At the r2SCAN+rVV10 level, the reaction CoCp(CO)2 → Co(CO)2* + C5H5* (CoCp(CO)2 = dicarbonyl(cyclopentadienyl)cobalt) on a-HfO2 with an OH site density of 6.7 sites/nm² (1.19 nm² surface unit cell) (remark: one patch of a glass that a learned potential made) shows a length of the Co-O bond created by the reaction, measured in the product of 1.89 Å and a length of the C-Hf bond created by the reaction, measured in the product of 2.64 Å.

According to transition-state theory on r2SCAN+rVV10, the reaction Hf(NMe2)4 → Hf(NMe2)3* + NMe2* (Hf(NMe2)4 = tetrakis(dimethylamido)hafnium) at a full inhibitor layer of butyltrihydroxysilane (bound by Si(nBu)(OH)3 → SiC4H11O3* + ½ H2; 5.1 per nm²), less one molecule per cell, on bare Ru(0001) (1.57 nm² cell, gas at 10 Pa) (remark: not checked against measurements; from a constrained structure, not a true saddle; the reference layer relaxed to a lower form; with estimated vibrations) has a log10 of the forward prefactor in s⁻¹ at 250 °C, with the adsorbed state as the initial state of 8.6 and a log10 of the rate constant from the adsorbed state in s⁻¹ at 250 °C of -24.7.

At the rev-vdW-DF2//r2SCAN+rVV10 level, the reaction [C3H3N2]* + Ru(EtCp)2 → EtCp* + [C3H3N2]Ru(EtCp)* (Ru(EtCp)2 = bis(ethylcyclopentadienyl)ruthenium) at a full inhibitor layer of imidazole (bound by imidazole → C3H3N2* + ½ H2; 3.9 per nm²), less one molecule per cell, on TiN(100) (clean surface) (1.78 nm² surface unit cell) (remark: not checked against measurements) shows an energy of the adsorbed products relative to the separated reactants of 0.10 eV.

At the transition-state theory on r2SCAN+rVV10 level, AlCl3 adsorbed on a full inhibitor layer of aniline (bound by aniline → C6H6N* + ½ H2; 5.4 per nm²) on clean Cu(111) surface (1.48 nm² surface unit cell) (remark: not checked against measurements; with estimated vibrations) shows an activation energy for molecular desorption from the Arrhenius equation at 250 °C of 0.77 eV, a base-10 logarithm of the Arrhenius A factor for non-dissociative desorption in s⁻¹ at 250 °C of 16.4, a decadic logarithm of the molecular desorption rate constant in s⁻¹ at 150 °C of 7.3, a decadic logarithm of the molecular desorption rate constant in s⁻¹ at 250 °C of 9.0 and a decadic logarithm of the molecular desorption rate constant in s⁻¹ at 350 °C of 10.2.

At the transition-state theory on r2SCAN+rVV10 level, tetrakis(dimethylamido)hafnium adsorbed on a full inhibitor layer of CF3C2H4SH (bound by CF3C2H4SH → C3H4SF3* + ½ H2; 6.1 per nm²), less one molecule per cell, on bare W(110) (1.48 nm² cell) (remark: not checked against measurements; the reference layer relaxed to a lower form; with estimated vibrations) shows a decadic logarithm of the molecular desorption rate constant in s⁻¹ at 150 °C of 12.9.

At the transition-state theory on HSE06-D3(BJ)//r2SCAN+rVV10 level, MoCl5 adsorbed on a full inhibitor layer of octylphosphonic acid (bound by OctPO3H2 + OH* → PC8H18O3* + H2O; 4.1 per nm²) on a-SiO2 with an OH site density of 4.1 sites/nm² (10 Pa gas pressure, 1.45 nm² cell) (remark: not checked against measurements; one patch of a glass that a learned potential made; the slab has a lower form; with estimated vibrations) shows a log10 θeq of the intact molecule at 400 °C, neglecting reactions of -8.7.

According to transition-state theory on optB88-vdW//r2SCAN+rVV10, the reaction O-[C3H9Si]* + ZnEt2 → O-ZnEt* + [C3H9Si]Et (ZnEt2 = diethylzinc) at a full inhibitor layer of (dimethylamino)trimethylsilane (bound by SiMe3(NMe2) + H* → SiC3H9* + C2H7N; 2.7 per nm²) on amorphous Al2O3 with 7.2 OH per nm² (1.11 nm² cell, gas at 10 Pa) (remark: not checked against measurements; one patch of a glass that a learned potential made; the slab has a lower form; with estimated vibrations) has a log10 of the net rate per site in s⁻¹ at 150 °C, ignoring competing reactions of -16.0, a log10 of the net rate per site in s⁻¹ at 250 °C, ignoring competing reactions of -13.2 and a log10 of the net rate per site in s⁻¹ at 350 °C, ignoring competing reactions of -11.2.